Simulation summary

the Ru-Ir compound RuIr3 [No. 139] was studied in r2SCAN meta-GGA, where its colour parameter L* equals 89, its CIELAB a* equals 1, its b* (CIELAB color) equals 0.00 and its CIELAB chroma equals 1. PdSiTe4 [Cmc21] was studied in r2SCAN+rVV10, where its colour parameter L* equals 80, its CIELAB a* equals -1, its b* (CIELAB color) equals 3 and its CIELAB chroma equals 4. calcium manganese gallium oxide (CaMn3Ga4O12) [No. 204] was studied in r2SCAN+U, where its colour parameter L* equals 43, its CIELAB a* equals -1, its b* (CIELAB color) equals -7 and its CIELAB chroma equals 7. calcium silver gold germanide (CaAg2Au4Ge) [No. 166] was studied in r2SCAN meta-GGA, where its colour parameter L* equals 86, its CIELAB a* equals 3, its b* (CIELAB color) equals -2 and its CIELAB chroma equals 4. Within r2SCAN meta-GGA, the Zn-Ga compound Zn8Ga [No. 139] is found to have a colour parameter L* of 95, a CIELAB a* of 2, a b* (CIELAB color) of 10 and a CIELAB chroma of 10. Within r2SCAN meta-GGA, the Sr-Pt-Au compound Sr2PtAu [No. 123] is found to have a colour parameter L* of 76, a CIELAB a* of 1, a b* (CIELAB color) of 4 and a CIELAB chroma of 4. Within r2SCAN meta-GGA, the Mg-Rh-Ag compound Mg3Rh2Ag [No. 65] is found to have a colour parameter L* of 82, a CIELAB a* of -1, a b* (CIELAB color) of 9 and a CIELAB chroma of 9. Y4AuC2Sb [No. 187] was studied in r2SCAN meta-GGA, where its colour parameter L* equals 75, its CIELAB a* equals -1, its b* (CIELAB color) equals -6 and its CIELAB chroma equals 6. Er2Al3Ge4 [Cmce] was studied in r2SCAN meta-GGA, where its colour parameter L* equals 83, its CIELAB a* equals 0.00, its b* (CIELAB color) equals 1 and its CIELAB chroma equals 1. barium gold zinc germanide (Ba2Au3ZnGe4) [No. 115] was studied in r2SCAN meta-GGA, where its colour parameter L* equals 74, its CIELAB a* equals 2, its b* (CIELAB color) equals -2 and its CIELAB chroma equals 3. the Sc-Pt-Zn compound ScPtZn4 [No. 191] was studied in r2SCAN meta-GGA, where its colour parameter L* equals 80, its CIELAB a* equals 2, its b* (CIELAB color) equals 13 and its CIELAB chroma equals 14. YIr4Ga6 [P-6m2] was studied in r2SCAN meta-GGA, where its colour parameter L* equals 79, its CIELAB a* equals 1, its b* (CIELAB color) equals 2 and its CIELAB chroma equals 2. NbAl2 [Cmmm] was studied in r2SCAN meta-GGA, where its colour parameter L* equals 73, its CIELAB a* equals 3, its b* (CIELAB color) equals -1 and its CIELAB chroma equals 3. Within r2SCAN meta-GGA, the Sr-Au-In compound Sr4AuIn3 [No. 123] is found to have a colour parameter L* of 80, a CIELAB a* of 5, a b* (CIELAB color) of 3 and a CIELAB chroma of 6. Within r2SCAN meta-GGA, MgHf12In3 [P4/mmm] is found to have a colour parameter L* of 81, a CIELAB a* of 0.00, a b* (CIELAB color) of 5 and a CIELAB chroma of 5. Within r2SCAN meta-GGA, the Pd-Cu-Ga compound Pd2CuGa [No. 139] is found to have a colour parameter L* of 80, a CIELAB a* of 1, a b* (CIELAB color) of 5 and a CIELAB chroma of 5.